Simulation summary

CuAu-ordered GaAlAs₂ (space group P-4m2), interstitial Ru, atomically ordered alloy; DD-RSH-CAM (remark: a lower state may be missing; less sure for a partly filled d or f shell; this method missed its lab check); charge-state transition level (2+/+) referenced to the VBM 0.33 eV; charge-state transition level (2+/+) under the CBM 1.70 eV; charge-state transition level (+/0) referenced to the VBM 0.71 eV; charge-state transition level (+/0) under the CBM 1.33 eV
tetragonal BaTiO3 (space group P4mm), interstitial N; r²SCAN with HSE06 band edges (remark: the perfect host is probably unstable at 0 K; a lower state may be missing); zero-phonon line energy E_ZPL for capture of a hole by the defect with charge 0 1.65 eV; lattice relaxation energy for hole capture by the 0 charge state 1.17 eV; average phonon energy for hole capture in charge state 0 59 meV; ΔEb (classical, nonradiative hole capture, q = 0) 0.05 eV
substrate-free (100) film of beta-Ga₂O₃ (C2/m) made up of 6 cationic layers, hkl for a 12.2 × 3.0 × 5.8 Å cell, 2×1 in-plane cell, +2 HF per face per 35 Å²; r²SCAN+rVV10 (remark: not checked against measurements); Δd_1,2/d_bulk (cation layers counted from the surface, average of both surfaces) -0.1 %; Δd_2,3/d_bulk (cation layers counted from the surface, average of both surfaces) 0.2 %; Δd_3,4/d_bulk (cation layers counted from the surface, average of both surfaces) -0.1 %
low quartz (SiO₂), substitutional B on the Si site complexed with interstitial Na, charge +1, C1 symmetry, atom: the defect's B, with 3 O as neighbours; r2SCAN meta-GGA; largest principal self-force constant with all other atoms frozen 56.3 eV/Å²; on-site force constant along the intermediate principal axis (all other atoms fixed) 44.7 eV/Å²; on-site force constant along the softest direction (all other atoms fixed) 13.1 eV/Å²
low-density a-InGaZnO₄ (ρ = 5.53 g/cm³), O atom (bonded to 3 Ga; 3.06 Å from the defect) at an O vacancy (charge 0; the missing O was bonded to 1 In, 1 Ga and 2 Zn; nearest metals In at 1.9 Å, Zn at 2.0 Å, Zn at 2.2 Å, Ga at 2.3 Å and Zn at 3.6 Å); r2SCAN meta-GGA (remark: not checked against measurements; a learned potential made the glass; with the core hole its sign may differ); initial-state O 1s core-level binding energy shift relative to the O average in the defect-free film 0.37 eV; defect-induced initial-state shift in the O 1s binding energy of the same atom 0.18 eV
aqueous conversion of [CaF(H2O)7]⁺ (dodecahedral, singlet) to [CaF(H2O)5]⁺ (octahedral, singlet), equation balanced using liquid H2O; LC-ωPBE-D3(BJ)/SMD//B3LYP-D4 with no outer waters (remark: not checked against measurements); Gibbs energy change under standard-state conditions at 25 °C -14.2 kJ/mol
perovskite SrTiO₃:Y,Nb (1 Y_Ti + 1 Nb_Ti per 8 f.u.), most favorable arrangement found, cell and ions relaxed, space group P1, referred to pseudo-cubic axes a ≤ b ≤ c; PBEsol on r²SCAN+rVV10 geometries (remark: not checked against measurements); average BEC of Nb along a 6.34 e; mean Born effective charge Z*bb of Nb 7.31 e; average Born effective charge of Nb along the c axis 7.26 e; average BEC of Y along a 4.68 e; mean Born effective charge Z*bb of Y 4.83 e; average Born effective charge of Y along the c axis 4.84 e
the Si vacancy on Si-terminated fluorite CoSi2(311), ideal cut, lowest-energy termination; DFT (PBEsol) (remark: not checked against measurements; this ideal face wouldn't be stable in equilibrium); effective formation energy with chemical potentials set by the stoichiometric bulk crystal at 300 °C 0.50 eV
antipolar Pbca Hf₀.₅Zr₀.₅O₂ co-doped with 6.25% Ga on the cation sublattice and 3.12% F on the anion sublattice, fully relaxed Hf₁₅Zr₁₅Ga₂O₆₂F₂ supercell, one special quasi-random structure; r²SCAN+rVV10 (remark: not checked against measurements); energy difference from the polar Pca2_1 phase, E − E(Pca2_1) -3.0 meV per formula unit
Ni5Al3 (space group Cmmm), 0.2 at.% excess Al, with the a axis shorter than b; r²SCAN + dilute-defect thermodynamics (remark: this method missed its lab check on diffusion in compounds; a lower form of the defect may exist); apparent c-axis diffusion activation energy at 300 °C, Ni antisite–vacancy complex mechanism, formation plus migration 4.30 eV
TiAl (space group P4/mmm), interstitial B diffusion, along the [001] axis of maximum diffusivity; PBEsol + harmonic transition-state theory on rescaled r²SCAN geometries and vibrations (remark: not checked against measurements; run without spin, though r2SCAN would give the crystal moments); common logarithm of the diffusion constant in m² s⁻¹ at 100 °C -34.2; common logarithm of the diffusion constant in m² s⁻¹ at 400 °C -21.2; common logarithm of the diffusion constant in m² s⁻¹ at 800 °C -15.2; effective activation energy of diffusivity, −kB d(ln D)/d(1/T), at 400 °C 2.15 eV; common logarithm of the diffusion frequency factor D₀ in m²/s at 400 °C -5.1
3C-SiC (space group F-43m), substitutional Ba on the Si site; HSE06 hybrid DFT; shortest Ba–C separation, defect charge -1 2.32 Å; distance of the Ba atom from the lattice site, charge -1 0.24 Å
initially clean m-HfO₂(-111) with an adsorbed HF density of 1.5 × 10¹⁴ cm⁻², removal of one surface atom as H2O(g), simulation cell with a 1.31 nm² cross-section parallel to the surface; rev-vdW-DF2//r²SCAN+rVV10 (remark: not checked against measurements; an upper bound); energy required for removal at the least strongly held site found, any ligands being taken from the surface 2.18 eV
mono-H-terminated Si(100)-(2×1) (one H bonded to each dimer atom), etch step (*O)2(*SiH)SiH + H(g) → (*O)(*SiH)SiH2 + *O• (H• breaking the Si-O back bond, from the Si side; O inserted in two of its back bonds), simulation cell with a 1.18 nm² cross-section parallel to the surface; r²SCAN+rVV10 (remark: not checked against measurements; other bonds change too); product energy with respect to the separated reactants -1.75 eV
gas-phase dissociation C6H5I → Ph + I, parent molecule: iodobenzene; r²SCAN-D4//ωB97X-D3(BJ) (remark: not checked against measurements); D_0 2.71 eV
reaction cyclo[CH(Si)CHCHCHCH]* → (Cp)* + Si* on Ru/Si-terminated CsCl-type RuSi(110); harmonic transition-state theory on RPBE//rev-vdW-DF2; log10 of the forward rate coefficient in s⁻¹ at 200 °C 7.7; log10 of the forward rate coefficient in s⁻¹ at 300 °C 8.7; log10 of the forward rate coefficient in s⁻¹ at 400 °C 9.3; log₁₀(k_−1/s⁻¹), reverse step, per site with θ = 1 for each reacting adsorbate, T = 300 °C 10.7
the gas-phase dissociation SiCl3(OH) → SiCl3 + OH; r²SCAN-D4//ωB97X-D3(BJ) (remark: not checked against measurements); D_0 5.27 eV
a-In–Ga–Zn–O with cation ratio In:Ga:Zn = 4:2:3, O atom (bonded to 1 Ga and 2 Zn at 1.89 to 1.97 Å), pristine, quenched model 3; r²SCAN with semicore states (remark: such values missed their lab check; a learned potential made the glass; the sign means little, as η is near 1); ¹⁷O quadrupole coupling constant (C_Q) 3.20 MHz
[Ag(C₂H₃N₃)(H₂O)₂]+ (solvent: water), T-shaped, singlet, ligand bound by 1 ring N, protonated at ring N; ligand, in any protonation state: 1,2,4-triazole; ωB97M-V/SMD//B3LYP-D4 with 12 explicit outer waters; intrinsic atomic orbital charge summed over the explicit outer waters 0.14 e
gaseous SiH2(CH3)2, 10 Pa diluted in 100 Pa N₂; unimolecular rate theory on ωB97M-V//PBE0-D3(BJ) (remark: this method missed its lab check on main-group rates; faster routes may be missing); log₁₀ of the overall single-step unimolecular decomposition rate (s⁻¹) at 100 °C -25.1; log₁₀ of the overall single-step unimolecular decomposition rate (s⁻¹) at 200 °C -16.9; log₁₀ of the overall single-step unimolecular decomposition rate (s⁻¹) at 300 °C -11.6; log₁₀ of the overall single-step unimolecular decomposition rate (s⁻¹) at 400 °C -7.8; temperature at which the total single-step unimolecular decomposition rate constant reaches 0.01 s⁻¹ 645 °C
gaseous Si(OMe)2, name: dimethoxosilicon; ωB97X-D3(BJ); shortest center-to-ligand Si-O distance 1.636 Å; largest Si–O separation between centre and ligand 1.659 Å; angle O-Si-O 101 °
dissociation of adsorbed CH₃CHC into adsorbed CH₂CHC and H on Co(0001); RPBE//rev-vdW-DF2 (remark: not checked against measurements); reaction energy for separately adsorbed reactants and products 0.33 eV
H/Si₀.₅Ge₀.₅(100)-(2×1) with two H per dimer, one on each atom, C atom (in C2H5; bonded to 2 H and C, and to Si of the surface) of reacted ZnEt2 (split into C2H5Zn (on Ge) and C2H5 (on Si)), surface concentration Γ = 0.82 nm⁻²; PBEsol ΔSCF on r²SCAN+rVV10 geometries (remark: not checked against measurements; one random arrangement of the alloy; other products may be lower); core-level C 1s binding-energy shift (relative to C bonded to 2 H, C and Zn in gaseous ZnEt2) -0.60 eV
sinoite (Si₂N₂O), substitutional C on the N site complexed with interstitial H, charge -1, spin 1/2, about C1 symmetry, nucleus: Si with 1 O at 1.64 Å, 2 N at 1.73 to 1.74 Å and 1 C at 1.77 Å, 2.21 Å from the atom with the most spin; PBEsol on HSE06 geometries (remark: this charge is never the stable one; the isotropic part lacks core polarization); Fermi-contact hyperfine coupling a for silicon-29 -10.7 MHz; ²⁹Si anisotropic hyperfine parameter b (with A∥ = a + 2b) -2.09 MHz